wurtzite AlN (P63mc), Be on Al's site next to Ca on Al's site, charge -1, spin 1/2, about C1 symmetry, nucleus: N with 1 Be at 1.80 Å and 3 Al at 1.88 to 1.89 Å, 2.62 Å from the atom with the most spin
functional: HSE06 hybrid DFT
isotropic part of the nitrogen-14 hyperfine tensor: 15.1 MHz
¹⁴N anisotropic hyperfine constant b (A∥ = a + 2b): 5.87 MHz
quadrupolar coupling constant CQ for nitrogen-14: 0.54 MHz
EFG asymmetry parameter η: 0.24
atomic spin population (Voronoi partitioning): 0.109 electrons
s-orbital spin population in the atom's PAW sphere: 0.007 electrons

sinoite (disilicon dinitride oxide), Al_Si-O_N pair, charge -1, spin 1/2, about C1 symmetry, nucleus: N with 3 Si at 1.72 to 1.74 Å, 1.74 Å from the atom with the most spin
functional: HSE06 hybrid DFT
remark: this charge is never the stable one
isotropic part of the nitrogen-14 hyperfine tensor: 25.3 MHz
¹⁴N anisotropic hyperfine constant b (A∥ = a + 2b): 3.27 MHz
quadrupolar coupling constant CQ for nitrogen-14: -2.11 MHz
EFG asymmetry parameter η: 0.31
atomic spin population (Voronoi partitioning): 0.065 electrons
s-orbital spin population in the atom's PAW sphere: 0.009 electrons

beta-trisilicon tetranitride (P63/m, No. 176), C_N-Si_N pair, charge -1, spin 1/2, on the N site with 3 Si at a mean 1.73 Å and the N site with 3 Si at a mean 1.73 Å, about C1 symmetry, nucleus: N with 3 Si at 1.71 to 1.75 Å, 1.75 Å from the atom with the most spin
functional: PBEsol on HSE06 geometries
remark: this charge is never the stable one
isotropic part of the nitrogen-14 hyperfine tensor: 44.4 MHz
¹⁴N anisotropic hyperfine constant b (A∥ = a + 2b): 1.83 MHz
quadrupolar coupling constant CQ for nitrogen-14: -1.88 MHz
atomic spin population (Voronoi partitioning): 0.052 electrons

monoclinic ZrO2 (P21/c), N on O's site next to Sr on Zr's site, charge +2, spin 1/2, on the O site with 3 Zr at a mean 2.09 Å, about C1 symmetry, nucleus: N with 2 O at 1.34 to 1.36 Å and 2 Zr at 2.41 to 2.63 Å, part of the defect and with the most spin
functional: PBEsol on HSE06 geometries
isotropic part of the nitrogen-14 hyperfine tensor: 23.1 MHz
¹⁴N anisotropic hyperfine constant b (A∥ = a + 2b): 34.8 MHz
quadrupolar coupling constant CQ for nitrogen-14: 4.84 MHz
atomic spin population (Voronoi partitioning): 0.573 electrons

c-boron nitride, C_N-V_B pair, charge -1, spin 1/2, about Cs symmetry, nucleus: N with 4 B at 1.55 to 1.59 Å, 2.48 Å from the atom with the most spin, mean of 2 alike
functional: PBEsol on HSE06 geometries
isotropic part of the nitrogen-14 hyperfine tensor: 4.20 MHz
¹⁴N anisotropic hyperfine constant b (A∥ = a + 2b): 1.68 MHz
quadrupolar coupling constant CQ for nitrogen-14: 0.06 MHz
atomic spin population (Voronoi partitioning): 0.027 electrons

β-Ga2O3 (C2/m), N on O's site next to Zn on Ga's site, charge +3, spin 1/2, on the Ga site with 4 O at a mean 1.84 Å and the O site with 3 Ga at a mean 1.91 Å, about Cs symmetry, nucleus: N with 2 O at 1.36 Å, part of the defect and with the most spin
functional: r2SCAN on HSE06 geometries
remark: in a test radical the isotropic part was over 25% off the all-electron value
isotropic part of the nitrogen-14 hyperfine tensor: 56.7 MHz
¹⁴N anisotropic hyperfine constant b (A∥ = a + 2b): 40.4 MHz

wurtzite GaN (P63mc), S on N's site next to a vacancy of N, charge +1, spin 1/2, about C1 symmetry, nucleus: N with 4 Ga at 1.93 to 1.95 Å, 1.93 Å from the atom with the most spin
functional: HSE06 hybrid DFT
isotropic part of the nitrogen-14 hyperfine tensor: 24.5 MHz
¹⁴N anisotropic hyperfine constant b (A∥ = a + 2b): 2.92 MHz
quadrupolar coupling constant CQ for nitrogen-14: 0.26 MHz
EFG asymmetry parameter η: 0.14
atomic spin population (Voronoi partitioning): 0.064 electrons
s-orbital spin population in the atom's PAW sphere: 0.008 electrons

3C-gallium monophosphide, N_P-S_P pair, charge 0, spin 1/2, about Cs symmetry, nucleus: N with 4 Ga at 2.03 to 2.05 Å, part of the defect, 2.05 Å from the atom with the most spin
functional: r2SCAN on HSE06 geometries
remark: this charge is never the stable one; in a test radical the isotropic part was over 25% off the all-electron value
isotropic part of the nitrogen-14 hyperfine tensor: 146 MHz
¹⁴N anisotropic hyperfine constant b (A∥ = a + 2b): 1.43 MHz

anatase titanium(IV) oxide, Al_Ti-N_O pair, charge +1, spin 1/2, about Cs symmetry, nucleus: N with 1 O at 1.33 Å, 1 Al at 1.88 Å and 1 Ti at 1.95 Å, part of the defect and with the most spin
functional: PBEsol on HSE06 geometries
isotropic part of the nitrogen-14 hyperfine tensor: 13.6 MHz
¹⁴N anisotropic hyperfine constant b (A∥ = a + 2b): 29.1 MHz
quadrupolar coupling constant CQ for nitrogen-14: -4.80 MHz
atomic spin population (Voronoi partitioning): 0.560 electrons

diamond-cubic germanium (Fd-3m, No. 227), N_Ge-O_i pair, at the measured lattice, charge 0, spin 1/2, about C1 symmetry, nucleus: N with 3 Ge at 1.92 to 1.97 Å, part of the defect, 3.03 Å from the atom with the most spin
functional: DD-PBE0 on HSE06 geometries
isotropic part of the nitrogen-14 hyperfine tensor: 39.2 MHz
¹⁴N anisotropic hyperfine constant b (A∥ = a + 2b): 3.60 MHz
quadrupolar coupling constant CQ for nitrogen-14: -3.40 MHz
atomic spin population (Voronoi partitioning): 0.093 electrons